* monoclinic HfO2(010) between Mo(110) electrodes, Mo atom (bonded to 1 O at 2.23 Å, 9 Mo at 2.65 to 3.32 Å and 1 Al at 2.71 Å; bonded to the added Al; in the electrode's outer plane) at Al on Mo's site (in the electrode's outer plane) in a stack: r2SCAN ΔSCF (remark: atoms' shifts narrowly missed their lab check; one small model of the interface) Mo 3d5/2 core-electron binding energy (CEBE) from the Fermi level, with one-line calibration to experiment 228.08 eV, ΔBE of Mo 3d (reference: mean line inside the electrode, defect absent) -0.06 eV
* dissociation of adsorbed IrF6 into adsorbed IrF5 and F on F-precovered Ir(211) (11.0 F atoms per nm²), in-plane cell area 1.09 nm²: optB88-vdW//rev-vdW-DF2 (remark: the same calculation in rev-vdW-DF2 missed its lab check on clean surfaces' barriers; the barrier may be too high, as the path starts above the reactants' lowest state; the layer rearranges into a higher form than its reference, and a lower one may exist; a lower path, on which other bonds change too, may exist; it binds differently on the clean surface) change in apparent activation energy relative to the clean surface, both measured from the gas phase 3.34 eV
* Ga7AlAs8 in F-43m, interstitial palladium, ordered alloy: r²SCAN Bader charge on Pd for defect charge state q = 0 -0.48 e
* Ga3AlP4 in P-43m, lithium substituting for aluminum, ordered alloy: DD-RSH-CAM minimum Li–Ga interatomic distance in charge state +4 2.47 Å, distance of the Li atom from the lattice site, charge +4 2.42 Å, minimum Li–P interatomic distance in charge state 0 2.33 Å, distance of the Li atom from the lattice site, charge 0 0.06 Å, minimum Li–P interatomic distance in charge state -1 2.34 Å, distance of the Li atom from the lattice site, charge -1 0.02 Å
* aqueous Si-N bond scission in Si(SiH3)2(NH2)-NHSiH3, a silicon-rich nitride cluster, by HF, explicit solvation by 3 further H2O, 1 mol dm⁻³ etchant, by an associative mechanism: LC-ωPBE-D3(BJ)/SMD//B3LYP-D4 (remark: this method missed its lab check; probably overstates the barrier, as another protonated group would leave first; a lower path may exist; ωB97M-V's Si-N barriers are far below those from measured etch rates) Gibbs free energy barrier at 25 °C (largest rise from the reactants or any preceding minimum) 64.8 kJ/mol, lg(k/s⁻¹) per bond from Eyring theory at 25 °C and c(etchant) = 1 mol/L 1.4
* Al2O3-covered, arsenic-terminated In0.5Ga0.5As(001), O atom (bonded to 3 Al at 1.77 to 1.87 Å; 2.7 Å from the defect's centre; 2.2 Å into the amorphous Al2O3 from the interface) at an O vacancy with added F (charge +1; 0.9 Å into the amorphous Al2O3 from the interface) in a stack: PBEsol ΔSCF on HSE06 geometries (remark: atoms' shifts narrowly missed their lab check; one small model of the interface; the alloy is an ordered stand-in) defect-induced shift in the O 1s binding energy of the same atom 0.84 eV, O 1s ΔBE, initial-state part (with defect minus without, same atom) 0.98 eV, final-state term of ΔE_B(O 1s) relative to the same atom in the defect-free model -0.14 eV
* (0001)-oriented β-Si3N4 with 6.0 NH2 and 6.0 NH surface species per nm², band of the rock of NH2 bonded to Si (mixed with the motion of the slab's own bonds; Si-N stretch of NH2 bonded to Si; the higher in wavenumber of 2 such; 5 modes per cell) at the reacting site before the step N-MoF5* + N2H4 → N-MoF4(NHNH2)* + HF (earlier: MoF6 binds at N-H and loses F as HF; one surface proton had also moved), in-plane cell area of 1.5 nm²: GGA-PBEsol (remark: not checked against measurements; rough, from few k-points) IR intensity per cell summed over both in-plane directions 720 km/mol
* cleavage of the Si-C bond of SiF3-CH2OH by water in aqueous solution, with SiF3-CH2OH as a cluster model of a low-k film as made or after a plasma, neat H₂O, 3 added explicit H₂O, associative route other than the lowest-lying one located: DLPNO-CCSD(T)/CBS//B3LYP-D4 plus ωB97M-V/SMD solvation (remark: this method missed its lab check) Gibbs free energy barrier at 25 °C (largest rise from the reactants or any preceding minimum) 148.6 kJ/mol
* MgZnO2 (Pmc21) with Cl on 6.25% of the O sites (2.6×10²¹ cm⁻³), ordered alloy, periodic array of neutral dopants, site beside 2 Mg and 2 Zn, at the undoped r2SCAN lattice, site symmetry m, no spin-orbit coupling: r²SCAN (remark: not checked against measurements; another form is close in energy, and other methods may prefer it) Fermi velocity relative to that of the undoped band, corrected for supercell zone folding 1, unfolded spectral weight at the Fermi wave vector k_F 95 %, Cl character of the band at the Fermi surface 3.1 %, wavefunction weight of the undoped band on the replaced atom at k_F 3.6 %
* interface-adjacent O vacancy for o-Hf0.5Zr0.5O2(100) on a-Al2O3, 5.8 Å into the orthorhombic Hf0.5Zr0.5O2 layer from interface 2, coordinated by 2 Hf plus 1 Zr: HSE06 (remark: one site in one model; this method missed its lab check) effective correlation energy U (negative for negative-U behavior), charge state +1 0.40 eV
* titanium (Ti) in P63/mmc, iron on a lattice site: r²SCAN (remark: not checked against measurements) dissolution energy of Fe, referenced to bulk Fe 0.48 eV
* Al7BN8 in Cm, interstitial arsenic, ordered alloy: G0W0@r2SCAN + r2SCAN relaxation energies (remark: a lower state may be missing; an unsure finite-size correction; the host's gap may be too narrow; not converged with the cell's size; not checked against measurements) (3+/+) level relative to the valence band maximum 2.32 eV
* CH3 adlayer on the Rh(100) surface, in-plane cell area 1.16 nm²: RPBE//rev-vdW-DF2 (remark: a forced packing, past saturation) ΔE_ads per adsorbate (mean, 11.2 nm^-2, negative = exothermic) -0.88 eV
* gallium(III) nitride (GaN), zinc–iron defect pair (Zn(Ga)–Fe(Ga)), charge 0, spin 2, about C1 symmetry, nucleus: Ga with 4 N at 1.94 to 1.98 Å, 3.2 Å from the atom with the most spin: DD-PBE0 on HSE06 geometries (remark: the isotropic part lacks core polarization) gallium-69 contact hyperfine constant 12.9 MHz, anisotropic part (A∥ − a_iso)/2 of the ⁶⁹Ga hyperfine interaction 1.50 MHz
* bare Ni(111), ordered monolayer of C6H6O (R-OH → RO* + ½ H2, R = phenyl), 3.21 molecules per nm², 1 per cell: rev-vdW-DF2 average number of bonds to the surface 5 per molecule, average length of the bonds between the molecule's oxygen and surface nickel 2.01 Å, average length of the bonds between the molecule's carbon and surface nickel 2.17 Å
* the reaction TaH(NH2)Cp2* + H* → Ta(NH2)Cp2* + H2* on N-terminated ε-TaN(10-11): rev-vdW-DF2 (remark: this method missed its lab check; an adsorbate's ring lies on the surface, and has nearly left its metal; the path's real top is probably higher; only an estimate, as no saddle converged; a reactant or product has no intact minimum) reaction barrier referenced to the separately adsorbed reactants 1.60 eV